First-principles data

HSE06+D3(BJ) gives ZrS2 [C2/m] a calculated band gap of 1.31 eV. As measured, ZrS2 (P-3m1) has a band gap of 1.82 eV.